{"compound": "Zr3NbN4", "space_group": "Pm-3m", "method": "DFT (PBEsol)", "mean atomic volume [Å3/atom]": 11}
{"compound": "Sc2Se2Te", "space_group": "Immm", "method": "DFT-LDA", "mean atomic volume [Å3/atom]": 25}
{"compound": "SnSi6C", "space_group": "Pm", "system": "biaxially strained by -1.5% in the (100) plane", "method": "GFN1-xTB (tight binding)", "mean atomic volume [Å3/atom]": 19}
{"compound": "MgZnTe2", "space_group": "R3m", "system": "+0.75% biaxial strain in the (0001) plane", "method": "PET-OMat-S (machine-learned potential)", "mean atomic volume [Å3/atom]": 32}
{"compound": "RbZnAs", "space_group": "P4/nmm", "method": "DFT-LDA", "mean atomic volume [Å3/atom]": 24}
{"compound": "half-Heusler TiIrAs", "space_group": "F-43m", "method": "DFT (r2SCAN)", "mean atomic volume [Å3/atom]": 17}
{"compound": "CdHg3ZnS5", "space_group": "R3m", "system": "under 0.5 GPa", "method": "hybrid DFT (HSE06)", "mean atomic volume [Å3/atom]": 24}
{"compound": "iron monosilicide (FeSi)", "space_group": "Pm-3m", "system": "biaxially strained by +2% in the (110) plane", "method": "hybrid DFT (HSE06)", "mean atomic volume [Å3/atom]": 10}